Mg single atom + 21.8° 5/7 tilt GB (B-B bonds) in free-standing h-BN monolayer by rev-vdW-DF2 on r2SCAN+rVV10 geometries (remark: not checked against measurements) -> barrier to pass through the sheet from where it lands (from above) 4.82 eV, barrier to pass through the sheet from where it lands (from below) 4.78 eV
Rh(111) (clean surface), Cl atom (in Cl4Nb; bonded to Nb, and to Rh of the surface; one of 3 alike) of reacted NbCl5 (split into Cl4Nb (on Rh) and Cl (on Rh)), θ = 1.01 nm⁻² by PBEsol ΔSCF on r2SCAN+rVV10 geometries (remark: not checked against measurements; other products may be lower) -> core-level Cl 2p3/2 binding-energy shift (relative to Cl bonded to Nb in gaseous NbCl5, the mean over its unlike such atoms, after adding the adsorbate-free surface's work function) -2.02 eV
BN in F-43m, interstitial F, charge +1 by PBEsol (remark: from a small supercell, whose images affect the defect strongly) -> on-site force constant of F (softest direction) 5.1 eV/Å², on-site force constant of F (intermediate direction) 20.7 eV/Å², on-site force constant of F (stiffest direction) 71.3 eV/Å²
removal of one oxygen atom from an isolated MoOBr2 molecule to leave MoBr2 by r2SCAN-D4//ωB97X-D3(BJ) (remark: not checked against measurements) -> bond dissociation energy at 0 K 6.75 eV
gas-phase dissociation AcOMe⁻ (in loosely held pieces) → CH3C(O)OCH2 + H⁻, parent molecule: methyl acetate by ωB97M-V//ωB97X-D3(BJ) (remark: not checked against measurements; a structure keeps a stray imaginary mode; the ion is at best metastable) -> dissociation energy at 0 K 3.04 eV
gas-phase dissociative ionization e⁻ + BH2(OMe) → BH(OMe)⁺ + H + 2 e⁻ by PBE0-D3(BJ)//ωB97X-D3(BJ) (remark: not checked against measurements) -> thermochemical threshold energy at 0 K 10.73 eV
gas-phase dissociative electron attachment e⁻ + AcOEt → OEt + CH3CO⁻, parent molecule: ethyl acetate by CCSD(T)//ωB97X-D3(BJ) (remark: not checked against measurements; a structure keeps a stray imaginary mode) -> thermochemical threshold energy at 0 K 3.82 eV
Si3Ge (P-4m2) with Bi on 0.694% of the Si sites (2.5×10²⁰ cm⁻³), ordered alloy, periodic array of neutral dopants, site beside 2 Si and 2 Ge, at the undoped r2SCAN lattice, site symmetry mm2, no spin-orbit coupling by r2SCAN (remark: the same calculation in HSE06 missed its lab check; another form is close in energy, and other methods may prefer it; the sampled k-points may miss some valleys) -> optical effective mass (undoped host with as many electrons in jellium) 0.436 m_e, unscreened plasma energy (undoped host with as many electrons in jellium) 0.892 eV
a-Al2O3 with an OH site density of 7.2 sites/nm², reaction Hf(NEtMe)4 → Hf(NEtMe)3* + NEtMe* (Hf(NEtMe)4 = tetrakis(ethylmethylamido)hafnium), in-plane cell area 2.22 nm² by r2SCAN+rVV10 (remark: this method missed its lab check on barriers; includes a surface proton's move; one patch of a glass that a learned potential made; the slab has a lower form) -> activation barrier (from the adsorbed state) 1.00 eV
SiHF3 adsorbate on CoSi2(111), Si-terminated by r2SCAN+rVV10//rev-vdW-DF2 (remark: the same calculation in rev-vdW-DF2 missed its lab check on binding energies) -> harmonic free energy of adsorption at 10 Pa (200 °C) 0.87 eV, harmonic free energy of adsorption at 10 Pa (300 °C) 1.08 eV, harmonic free energy of adsorption at 10 Pa (400 °C) 1.29 eV
rutile GeO2, B atom occupying a Ge lattice site by r2SCAN with HSE06 band edges (remark: the host's gap may be too narrow; the carriers probably lie mostly on the host's atoms; this method missed its lab check) -> transition level above valence band (+3/+2) 0.35 eV, transition level below conduction band (+3/+2) 3.40 eV
Mg1 O1, H interstitial, BTE-RTA, T = 300 K, q = +1, n_def = 1e20 cm⁻³, carrier-phonon scattering not included by PBEsol (partly with r2SCAN force constants) + T-matrix and Boltzmann transport (remark: the same calculation in r2SCAN missed its lab check on dopants that give free carriers; the defect's scattering is probably a little low) -> phonon frequency (below which 50% of the heat is carried) 6.2 THz, phonon mean free path (below which 50% of the heat is carried) 25 nm